Calculated properties

1. amorphous Ga-Zn oxide (Ga:Zn = 1:5), Zn atom (bonded to 4 O; 3.80 Å from the defect) at an O vacancy holding one H (charge +1; as H on metal; the missing O was bonded to 2 Ga and 1 Zn; nearest metals Ga at 1.9 Å, Ga at 2.0 Å, Zn at 2.6 Å, Zn at 3.0 Å and Zn at 3.4 Å): LAK on r2SCAN geometries (remark: such values missed their lab check; a learned potential made the glass) ⁶⁷Zn quadrupole coupling C_Q (eQV_zz/h) -8.2 MHz
2. Lu-doped antipolar orthorhombic Pbca ZrO2 with 6.25% Lu on the cation sites and 1.56% charge-compensating O vacancies on the O sites, clamped to the polar phase's (111) plane at -2% biaxial strain, in its own lowest orientation, one quasi-random Zr30Lu2O63 cell: HSE06 on r2SCAN+rVV10 geometries (remark: not checked against measurements) computed band gap (counting any defect levels) 4.79 eV
3. bare (110) surface of NiAl, ordered monolayer of the alkyne C14H26 (R-C≡CH → RCC* + ½ H2, R = dodecyl): r2SCAN+rVV10 on rev-vdW-DF2 geometries (remark: not checked against measurements; a small difference, which magnifies errors) ΔE_rxn per additional molecule for a coverage change from 3.46 to 4.33 nm⁻² (exothermic if negative) -3.0 eV
4. ZrC (space group Fm-3m, No. 225), Hf_Zr defect, rich limits set by the pure elements or spontaneous vacancies, ignoring other compounds: r2SCAN (remark: not checked against measurements) solution energy of Hf under Zr-rich conditions, relative to bulk Hf -1.11 eV, solution energy of Hf under C-rich conditions, relative to bulk Hf -2.25 eV